{"formula": "Sr3Na3As2Sb", "sg": "#189", "xc": "DD-RSH-CAM", "theoretical band gap [eV]": 1.41}
{"formula": "SrLaPSe", "sg": "R3m", "case": "neutral Sr-on-La antisite, 28-atom cell, from the pure elements", "xc": "MACE-MPA-0 (machine-learned potential)", "defect formation enthalpy ΔHf [eV]": 0.80}
{"formula": "LaKGeSe4", "sg": "#4", "case": "point defect Cl_Se (site 4 of 4), 1 of 16 replaced", "xc": "DFT-LDA", "theoretical widest DOS gap near the Fermi level EF [eV]": 1.162, "theoretical highest occupied to lowest unoccupied eigenvalue gap [eV]": 0.000}
{"formula": "In4RuLa", "sg": "#51", "xc": "r2SCAN+SOC", "electronic density of states near the Fermi level (within about 0.4 eV) [states/eV per atom]": 0.436}
{"formula": "Ag2CaSiSe4", "sg": "#23", "xc": "BLYP", "electron band mass [m_e]": 0.21}
{"formula": "GaFeMn", "sg": "#107", "case": "neutral point defect Fe_Mn, 27-site supercell", "xc": "r²SCAN", "electronic density of states near the Fermi level (within about 0.4 eV) [states/eV per atom]": 1.003, "spin polarization P close to the Fermi level [%]": -23.18, "net spin magnetic moment per cell [Bohr magnetons]": 41.64, "largest local spin magnetic moment μ_spin [Bohr magnetons]": 2.761}
{"formula": "Sn4MnTe2Se3", "sg": "#8", "xc": "HSE", "largest local spin magnetic moment μ_spin [Bohr magnetons]": 4.521}
{"formula": "Ta2ZrC3 (0 1 0)", "sg": "#15", "case": "thickness t = 4.8 Å", "xc": "PET-OMat-S (machine-learned potential)", "surface energy γ [J/m2]": 2.89}
{"formula": "MoTa2N3", "sg": "#26", "case": "neutral point defect V_N (next to 2 Mo and 3 Ta), 24-site supercell", "xc": "r²SCAN", "average displacement of first-nearest-neighbor atoms away from the defect site [Å]": -0.058, "maximum host-atom displacement [Å]": 0.199}
{"formula": "AlIn3Sb2As2", "sg": "#38", "xc": "PET-OMAD-S (machine-learned potential)", "average volume per atom [Å^3/atom]": 29.9}
{"formula": "Mo3Ta5", "sg": "#12", "case": "point defect Nb_Ta (site 3 of 3), 1 of 15 replaced", "xc": "r²SCAN", "substitution energy E_sub [eV]": 0.08}
{"formula": "GaIn4ScN6", "sg": "#143", "case": "neutral point defect V_In (site 1 of 2), 36-atom supercell, referenced to the pure elements", "xc": "SevenNet-l3i5 (machine-learned potential)", "defect formation enthalpy ΔHf [eV]": 5.60}
{"formula": "Nb2TaSc3C6", "sg": "#12", "xc": "vdW-DF2", "remark": "doubtful: it includes the strain energy of another functional's geometry", "enthalpy of formation [eV per atom]": -0.75}
{"formula": "InNi2U2 (1 0 0)", "sg": "#127", "case": "thickness t = 7.4 Å", "xc": "PET-OMat-S (machine-learned potential)", "surface energy γ [J/m2]": 1.43}
{"formula": "AlGa2Ta", "sg": "#139", "xc": "MS-B86bl", "remark": "doubtful: it includes the strain energy of another functional's geometry", "enthalpy of formation [eV per atom]": -0.23}
{"formula": "La3Cu2Zn7", "sg": "C2/m", "case": "(100) surface, 8.8 Å film", "xc": "HSE12s", "theoretical band gap [eV]": 0.00}
{"formula": "Ti4CoAl3", "sg": "Cm", "case": "Pt substituting for Co, 1 in 5", "xc": "BEEF-vdW", "remark": "doubtful: it includes the strain energy of another functional's geometry", "substitution energy E_sub [eV]": -1.21}
{"formula": "Ir5Co", "sg": "Pm", "xc": "GGA-PBEsol", "average volume per atom [Å^3/atom]": 13.6}
{"formula": "CoNi5", "sg": "Cmmm", "case": "(010) surface, 10.4 Å film", "xc": "r²SCAN", "work function φ [eV]": 4.78}
{"formula": "SnVSSe3", "sg": "#6", "case": "two-dimensional (2D) nanosheet, 1-layer", "xc": "r²SCAN", "electronic density of states near the Fermi level (within about 0.2 eV) [states/eV per atom]": 0.342, "spin polarization P close to the Fermi level [%]": 57.12, "largest local spin magnetic moment μ_spin [Bohr magnetons]": 1.295}
{"formula": "CoTi3 (1 0 0)", "sg": "#44", "case": "thickness t = 4.3 Å", "xc": "GGA-PBEsol", "theoretical band gap [eV]": 0.00, "experimental value": "bulk CoTi3 (phase not stated): band gap 0 eV (a metal, no gap)"}
{"formula": "AlZn2AgSc4", "sg": "#166", "xc": "GGA-PBEsol", "lowest ω_opt(Γ) (< 0 if imaginary) [1/cm]": 82.59}
{"formula": "B4P3As (11-20)", "sg": "#156", "case": "thickness t = 8.1 Å", "xc": "HSE", "⟨dNN⟩ [Å]": 1.922, "slab thickness between the outermost nuclei [Å]": 6.962, "shortest interatomic contact [Å]": 1.856}
{"formula": "Sn2Ni3CuAu", "sg": "#8", "xc": "PET-OMat-S (machine-learned potential)", "incompressibility [GPa]": 111}
{"formula": "AlAuNiZr", "sg": "#187", "xc": "WC", "electronic density of states near the Fermi level (within about 0.4 eV) [states/eV per atom]": 0.477}
{"formula": "Al2Ti (0 1 0)", "sg": "#59", "case": "thickness t = 9.4 Å", "xc": "DFT-LDA", "work function φ [eV]": 3.79}
{"formula": "GaIn5N4Sb2", "sg": "#8", "case": "point defect As_N (site 3 of 4), x_As = 25%", "xc": "r2SCAN+SOC", "electronic density of states near the Fermi level (within about 0.4 eV) [states/eV per atom]": 0.141}
{"formula": "InSbO3", "sg": "#148", "case": "two-dimensional (2D) nanosheet, 1-layer", "xc": "r²SCAN", "electron band mass [m_e]": 0.76}
{"formula": "TiSi2NbC4", "sg": "#156", "case": "neutral point defect Nb_Ti, 32-atom supercell, referenced to the pure elements", "xc": "r²SCAN", "defect formation enthalpy ΔHf [eV]": 1.01}
{"formula": "ZnCdSn2Sb4", "sg": "I-4", "xc": "GGA-PBEsol", "incompressibility [GPa]": 45}
{"formula": "IrRh", "sg": "Pmmn", "case": "neutral Ir vacancy, 32-atom cell", "xc": "DFT-LDA", "electronic density of states near the Fermi level (within about 0.4 eV) [states/eV per atom]": 1.156}
{"formula": "Al2GeO5", "sg": "#63", "xc": "GGA-PBEsol", "static relative permittivity": 11.5}